a learned potential, quasi-harmonic to first order, on a structure that the potential relaxed and DFT didn't predicts that LaRh6CuGa9 (#107) has a thermal expansion coefficient along the c axis at room temperature from a machine-learned potential of 15.3 ppm/K.

a learned potential, quasi-harmonic to first order, on a structure that the potential relaxed and DFT didn't predicts that YOs4P12 (Im-3) has a thermal expansion coefficient along the c axis at room temperature from a machine-learned potential of 6.1 ppm/K.

a learned potential, quasi-harmonic to first order, on a structure that the potential relaxed and DFT didn't gives MgCoNi2B2 (#180) a thermal expansion coefficient along the c axis at room temperature from a machine-learned potential of 7.5 ppm/K.

a learned potential, quasi-harmonic to first order, on a structure that the potential relaxed and DFT didn't predicts that Ho2Yb7O10 (#63) has a thermal expansion coefficient along the c axis at room temperature from a machine-learned potential of 12.9 ppm/K.

a learned potential, quasi-harmonic to first order, on a structure that the potential relaxed and DFT didn't predicts that Y4Sn3 (#220) has a thermal expansion coefficient along the c axis at room temperature from a machine-learned potential of 10.0 ppm/K.

a learned potential, quasi-harmonic to first order, on a structure that the potential relaxed and DFT didn't gives Pt2AlTaO8 (#44) a thermal expansion coefficient along the c axis at room temperature from a machine-learned potential of 2.7 ppm/K.

a learned potential, quasi-harmonic to first order, on a structure that the potential relaxed and DFT didn't predicts that MoFe2B2 (#26) has a thermal expansion coefficient along the c axis at room temperature from a machine-learned potential of 5.9 ppm/K.

a learned potential, quasi-harmonic to first order, on a structure that the potential relaxed and DFT didn't predicts that La4Te3 (#220) has a thermal expansion coefficient along the c axis at room temperature from a machine-learned potential of 10.8 ppm/K.

a learned potential, quasi-harmonic to first order, on a structure that the potential relaxed and DFT didn't predicts that Ni2Si5P7 (#44) has a thermal expansion coefficient along the c axis at room temperature from a machine-learned potential of 5.3 ppm/K.

a learned potential, quasi-harmonic to first order, on a structure that the potential relaxed and DFT didn't predicts that LaZrP2 (#166) has a thermal expansion coefficient along the c axis at room temperature from a machine-learned potential of 5.0 ppm/K.

a learned potential, quasi-harmonic to first order, on a structure that the potential relaxed and DFT didn't predicts that Mg2Ir4PdSiB2 (#127) has a thermal expansion coefficient along the c axis at room temperature from a machine-learned potential of 8.6 ppm/K.

a learned potential, quasi-harmonic to first order, on a structure that the potential relaxed and DFT didn't gives ScZr2Sn (#63) a thermal expansion coefficient along the c axis at room temperature from a machine-learned potential of 8.2 ppm/K.

a learned potential, quasi-harmonic to first order, on a structure that the potential relaxed and DFT didn't predicts that TbScNi2 (#225) has a thermal expansion coefficient along the c axis at room temperature from a machine-learned potential of 13.2 ppm/K.

a learned potential, quasi-harmonic to first order, on a structure that the potential relaxed and DFT didn't predicts that Y3Au3Sb4 (#220) has a thermal expansion coefficient along the c axis at room temperature from a machine-learned potential of 11.3 ppm/K.

a learned potential, quasi-harmonic to first order, on a structure that the potential relaxed and DFT didn't predicts that MgTcSi (#129) has a thermal expansion coefficient along the c axis at room temperature from a machine-learned potential of 13.1 ppm/K.

a learned potential, quasi-harmonic to first order, on a structure that the potential relaxed and DFT didn't predicts that Hf2Zr3Rh3N (P63/mcm) has a thermal expansion coefficient along the c axis at room temperature from a machine-learned potential of 14.3 ppm/K.

a learned potential, quasi-harmonic to first order, on a structure that the potential relaxed and DFT didn't gives HoMgIn (#189) a thermal expansion coefficient along the c axis at room temperature from a machine-learned potential of 10.9 ppm/K.

a learned potential, quasi-harmonic to first order, on a structure that the potential relaxed and DFT didn't gives SrRu4Sb12 (Im-3) a thermal expansion coefficient along the c axis at room temperature from a machine-learned potential of 8.7 ppm/K.

a learned potential, quasi-harmonic to first order, on a structure that the potential relaxed and DFT didn't gives MgPd6SnB (#216) a thermal expansion coefficient along the c axis at room temperature from a machine-learned potential of 11.5 ppm/K.

a learned potential, quasi-harmonic to first order, on a structure that the potential relaxed and DFT didn't predicts that Cu2Ge3As4 (#119) has a thermal expansion coefficient along the c axis at room temperature from a machine-learned potential of 0.0 ppm/K.